Simulation summary

InVO$_{4}$-I by RS-DDH → computed largest eigenvalue gap in the neighborhood of the Fermi level 5.388 eV, computed E$_{gap}$ (HOMO-LUMO) 5.388 eV
BaCoO$_{2}$ [P3$_{1}$21] by PBEsol+U+SOC → computed E$_{g}$ 1.5 eV
Ti$_{5}$In$_{2}$Sn (100) [I4/mmm], 6.2 Å thick by LDA → electronic DOS in a window of about ±0.2 eV centered on the Fermi energy 1.568 states/eV per atom
MoCu [P4/mmm] by HSE12s → electronic DOS in a window of about ±0.4 eV centered on the Fermi energy 0.538 states/eV per atom
YCo2Ge2 [P4/nmm] by LDA → electronic DOS in a window of about ±0.2 eV centered on the Fermi energy 0.794 states/eV per atom
Mg4Ag2InGaS8 [Amm2] by MN12-SX → computed E$_{g}$ 2.9 eV
GaSnTe [R-3m] by HSE06+D3(BJ) → computed E$_{g}$ 0.0 eV
Zr3O [P6322], Zn substituting for Zr, 1 in 18 by r2SCAN+SOC → electronic DOS in a window of about ±0.4 eV centered on the Fermi energy 0.623 states/eV per atom